| Crystal | Symmetry | Case | Method | Remark | Result |
|---|---|---|---|---|---|
| Si2SnGe | Cc | +2% uniaxial strain along [001], other dimensions held | LAK | - | E_strain 4.460 meV per atom; uniaxial stress (tension positive) 2.845 GPa |
| Ag4Cl3Br | I-42m | -0.75% uniaxial strain along [001] | GFN1-xTB (tight binding) | - | E_strain 0.050 meV per atom; uniaxial stress (tension positive) -0.075 GPa |
| CuSiO3 | Pmma | +1.5% uniaxial strain along [010] | PET-OMat-S+D3(BJ) (machine-learned potential) | not the ground state | E_strain 2.453 meV per atom; uniaxial stress (tension positive) 4.508 GPa |
| wurtzite MgSe | P63mc | +2.4% biaxial strain in the (10-10) plane | WC | - | E_strain 5.770 meV per atom; ⟨σ∥⟩ (tension positive) 1.485 GPa |